Calculated properties

r2SCAN run on WSiGe in P3212, +0.75% uniaxial strain along [0001] finished: mean strain normal to the load axis = -0.232 %
PBE run on TiGeO4 in Cmmm finished: average volume per atom = 10.3 Å^3/atom
mBJ run on MgNaKF4 in I4mm, -3.6% biaxial strain in the (001) plane, other dimensions held (remark: doubtful) finished: hole effective mass (harmonic mean over directions) = 6.293 m_e
r2SCAN run on YHF in F-43m, at 4 GPa finished: electronic density of states near the Fermi level (within about 0.2 eV) = 0.372 states/eV per atom, Fermi velocity averaged over the Fermi surface = 4.730 10⁵ m/s
r2SCAN run on Pd2Si in Fm-3m finished: lowest zone-center optical phonon frequency (negative if imaginary) = 188.5 cm^-1
PBEsol run on V2STe2 in P-6m2, spins ferromagnetic finished: lattice parameter a = 3.760 Å, lattice constant c = 8.696 Å, density ρ = 6.069 g cm⁻³, ⟨dNN⟩ = 2.489 Å
r²SCAN+D3(BJ) run on Zn2PI in P3m1 finished: density ρ = 4.721 g cm⁻³, ⟨dNN⟩ = 2.397 Å, lattice parameter a = 4.034 Å, lattice constant c = 7.203 Å, mean I-site bond distance (CN = 3) = 2.766 Å
PBE+U run on Ag3Mn2FeO6 in P-3m1 finished: lattice parameter a = 3.107 Å, lattice constant c = 18.68 Å
PET-MAD-S 1.6 (machine-learned potential) run on wurtzite BN, +2% biaxial strain in the (0001) plane finished: E_strained − E_unstrained = 14.30 meV/atom, ⟨σ∥⟩ (tension positive) = 18.77 GPa
PBE run on ordered Ca0.5Sr0.5ZrO3 in Amm2 finished: average electron effective mass = 0.95 m_e
PBE run on Zn4Mg3O7 in R3m, -1% biaxial strain in the (11-20) plane finished: hole effective mass (harmonic mean over directions) = 0.775 m_e, E_strained − E_unstrained = 1.765 meV/atom, ⟨σ∥⟩ (tension positive) = -2.125 GPa
PBE run on rock-salt LaP in Fm-3m, -1.2% biaxial strain in the (001) plane (remark: without LO-TO splitting) finished: ω_max(Γ) = 178 cm^-1
PBEsol run on Nb3Cr3C4 in P-3m1, at 5 GPa (remark: doubtful) finished: electronic density of states near the Fermi level (within about 0.2 eV) = 0.940 states/eV per atom
PBE run on IrRu2Ni in P-6m2 finished: average volume per atom = 13.4 Å^3/atom
PBE+D3(BJ) run on CdHgBr2I2 in P-4m2, +1% uniaxial strain along [110] finished: average volume per atom = 36.7 Å^3/atom
PBEsol run on La2CaS4 in I-42d, +2% biaxial strain in the (001) plane, other dimensions held finished: hole effective mass (harmonic mean over directions) = 0.824 m_e, E_strained − E_unstrained = 9.330 meV/atom, ⟨σ∥⟩ (tension positive) = 3.155 GPa